Task: estimate the PBE result for OsNi4Ta4B2 (Cmmm).
Answer: magnetic moment 0.00 μ_B/atom

Task: estimate the PBE result for Be4CuMn (F-43m).
Answer: magnetic moment 0.00 μ_B/atom

Q: What does r2SCAN+rVV10 give for LaBi2O4Cl (P4/mmm)?
A: The density ρ is 7.76 g/cm^3, the energy above the convex hull of competing phases is -57 meV per atom and the cohesion energy is 5.00 eV per atom.

Task: estimate the r²SCAN result for Zn14Co3La2 (R-3m).
Answer: volume 15.7 Å^3/atom

Q: What does r2SCAN+rVV10 give for CsNiI3 (P63/mmc)?
A: The volume is 35.6 Å^3/atom.

Task: estimate the PBE result for SnP2S6 (R3).
Answer: density ρ 2.52 g/cm^3, energy above the convex hull of competing phases -11 meV per atom and cohesion energy 3.44 eV per atom

Q: What does r²SCAN give for Sn3Zr5B (P6_3/mcm)?
A: The density ρ is 7.40 g/cm^3, the cohesion energy is 5.68 eV per atom and the total DOS at the Fermi energy is 0.541 per eV per atom.

Task: estimate the HSE06 result for Pb2HfTiO6 (P4mm).
Answer: computed E_g^dir 3.93 eV, density ρ 9.00 g/cm^3 and energy above the convex hull of competing phases 26 meV per atom